orthorhombic MnP(100) surface, 10.4 Å film | PBE | workfunction: 4.9 eV
LaNi₂SiGe(110) surface in I4mm, tetragonal, 8.2 Å film | r2SCAN | workfunction: 3.8 eV
Ni₂In₃, slab model of the (0001) surface, about 10 Å thick, with Al for the outermost In | LDA | workfunction: 4.5 eV
HfSeTe in P3m1, trigonal, 2D slab, 4 layers | PBE+D3(BJ) (remark: doubtful) | workfunction: 4.8 eV
SrMn₂As₂(11-20) surface in P-3m1, trigonal, 7.9 Å film | PBE (remark: not the ground state) | workfunction: 3.4 eV
rock-salt InN(001) surface, 14.1 Å film | PW91 | workfunction: 4.3 eV
HfWN₂(11-20) surface in P-6m2, hexagonal, 7.4 Å film | r2SCAN | workfunction: 4.3 eV
VS(001) surface in Pnma, orthorhombic, 8.6 Å film | PBEsol | workfunction: 4.5 eV
Fe2PtPd in Pmmm, (110) surface, 8.7 Å film | PBEsol | workfunction: 5.0 eV
HfTiC₂(110) surface in P4/mmm, tetragonal, 11.2 Å film | rev-vdW-DF2 | workfunction: 4.5 eV
Pb₂Sn₂S₃Se₃ in C2/m, monoclinic, 2D slab, 1 layer | LDA | workfunction: 5.6 eV
Te, (100) film, about 11 Å thick, with S for the outermost Te | PBEsol (remark: doubtful) | workfunction: 5.7 eV
rock-salt TiC(110) surface in Fm-3m, cubic, 9.2 Å film | LDA | workfunction: 4.1 eV; vs measured: work function = 3.7 eV ((110) face)
Li₃LaBi₂(10-10) surface in P-3m1, trigonal, 16.2 Å film | PBE+D3 | workfunction: 3.7 eV
Na₂LiRh₃O₆(010) surface in C2/m, monoclinic, 14.1 Å film | PBE | workfunction: 3.6 eV
InSb, slab model of the (110) surface, about 9 Å thick, with N for the outermost Sb | PBEsol | workfunction: 4.7 eV
FeN, (110) film, about 9 Å thick, with Al for the outermost Fe | revPBE | workfunction: 4.3 eV
MoReS₄ in Cm, monoclinic, 2D slab, 1 layer | vdW-DF-cx | workfunction: 4.6 eV
TiNbSi4 in F222, (110) surface, 8.3 Å film | PBEsol | workfunction: 4.3 eV
Ta2Te in P4/nmm, sheet, 2 layers | LDA | workfunction: 4.0 eV
Au₄Ag(001) surface in Immm, orthorhombic, 14.7 Å film | r²SCAN+D3(BJ) | workfunction: 4.9 eV
TiHfCN in R3m, (11-20) surface, 6.3 Å film | PBEsol | workfunction: 3.5 eV
Nb₃Sn(111) surface in Pm-3m, cubic, 4.8 Å film | PBEsol | workfunction: 4.6 eV
IrNiSi2 in Pmm2, (110) surface, 6.7 Å film | RPBE | workfunction: 4.6 eV
CoAgAl2 in P4/mmm, (110) surface, 6.1 Å film | LDA | workfunction: 4.8 eV
CsCl-type IrGa(110) surface, 6.5 Å film | r2SCAN | workfunction: 5.1 eV
Nb₂WVO₈(010) surface in Cmm2, orthorhombic, 10.2 Å film | revPBE (remark: not the ground state) | workfunction: 4.0 eV
bcc Nb(110) surface, 9.4 Å film | WC | workfunction: 4.9 eV; vs measured: work function = 4.33 eV ((110) face, photoelectric)
Nb₂W₂Mo(100) surface in C2/m, monoclinic, 12.9 Å film | PBE | workfunction: 3.1 eV
B20 NiSi in P213, (001) surface, 9.0 Å film | r2SCAN | workfunction: 4.8 eV; vs measured: NiSi (Pnma): work function = 4.82 eV
orthorhombic WP(001) surface, 12.5 Å film | PBE | workfunction: 4.9 eV
MgRh, slab model of the (110) surface, about 11 Å thick | PBE | workfunction: 4.3 eV